{"compound": "AuNiSb", "space_group": "#216", "system": "neutral Bᵢ, 24-atom cell, chemical potentials of the pure elements", "method": "WC", "remark": "doubtful: it includes the strain energy of another functional's geometry", "defect formation energy [eV]": 1.87}
{"compound": "ordered AgTe₀.₅S₀.₅", "space_group": "#36", "system": "neutral Vac_Ag (next to 2 S), 32-atom cell, chemical potentials of the pure elements", "method": "r2SCAN", "defect formation energy [eV]": 0.07}
{"compound": "Y₆ScGaN₈", "space_group": "#166", "system": "neutral Hᵢ, 48-atom cell, chemical potentials of the pure elements", "method": "vdW-DF2", "remark": "doubtful: it includes the strain energy of another functional's geometry", "defect formation energy [eV]": 0.79}
{"compound": "CsCdZn₃As₃", "space_group": "#25", "system": "neutral Vac_As (next to 2 Cd and 2 Zn), 32-atom cell, chemical potentials of the pure elements", "method": "r2SCAN", "defect formation energy [eV]": 1.65}
{"compound": "MgZn5S5Se", "space_group": "Cm", "system": "neutral S vacancy (site 4 of 5), 36-atom cell, from the pure elements", "method": "r2SCAN", "defect formation energy [eV]": 4.22}
{"compound": "Au₄In₅Sn₃", "space_group": "#42", "system": "neutral Vac_Au, 24-atom cell, chemical potentials of the pure elements", "method": "PBEsol", "defect formation energy [eV]": 1.09}
{"compound": "YSc₃C₂S₂", "space_group": "#156", "system": "neutral Vac_C (next to 3 Sc and 3 Y), 32-atom cell, chemical potentials of the pure elements", "method": "r2SCAN+rVV10", "defect formation energy [eV]": 1.78}
{"compound": "Pd₁₂In₃Sb", "space_group": "#123", "system": "neutral Hᵢ, 32-atom cell, chemical potentials of the pure elements", "method": "r2SCAN", "defect formation energy [eV]": -0.28}